{"formula": "wurtzite GaN with P on 8.33% of the anion sites", "case": "stress-free, Ga48P4N44 cell", "xc": "DFT (LDA)", "remark": "not checked against measurements", "static dielectric constant in the c-plane, strain-clamped": 10.40, "ε∥(0) for E ∥ c at fixed strain": 11.74}
{"formula": "wurtzite-type ZnO substituted with lithium on 4.17% of the cation sites and compensating oxygen vacancies on 2.08% of the oxygen sites", "case": "0 GPa, Zn46Li2O47 quasirandom supercell, single configuration", "xc": "DFT (PBEsol)", "remark": "not checked against measurements", "static dielectric constant in the c-plane, strain-clamped": 9.71, "ε∥(0) for E ∥ c at fixed strain": 10.61}
{"formula": "wurtzite ZnO:Zr with 4.17% cation-site substitution and 4.17% of cation sites vacant for charge compensation", "case": "0 GPa, Zn44Zr2O48 quasirandom supercell, single configuration", "xc": "r2SCAN+rVV10", "remark": "not checked against measurements", "static dielectric constant in the c-plane, strain-clamped": 9.08, "ε∥(0) for E ∥ c at fixed strain": 10.87}
{"formula": "(Ca, Hf)-codoped w-Al0.67Sc0.33N with Ca on 4.17% and Hf on 4.17% of cation sites", "case": "0 GPa, Al28Sc16Hf2Ca2N48 quasirandom supercell, single configuration", "xc": "DFT (r2SCAN)", "static dielectric constant in the c-plane, strain-clamped": 9.84, "ε∥(0) for E ∥ c at fixed strain": 13.50}
{"formula": "As-doped wurtzite Al0.67Sc0.33N (8.33% anion substitution)", "case": "0 GPa, Al32Sc16N44As4 quasirandom supercell, single configuration", "xc": "DFT (LDA)", "static dielectric constant in the c-plane, strain-clamped": 11.43, "ε∥(0) for E ∥ c at fixed strain": 14.88}
{"formula": "magnesium-doped wurtzite ZnS (33.3% of cation sites)", "case": "0 GPa, Zn32Mg16S48 quasirandom supercell, single configuration", "xc": "r2SCAN+rVV10", "remark": "not checked against measurements", "static dielectric constant in the c-plane, strain-clamped": 7.53, "ε∥(0) for E ∥ c at fixed strain": 7.99, "high-frequency dielectric constant perpendicular to the c axis": 4.80, "ion-clamped dielectric constant parallel to c": 4.89}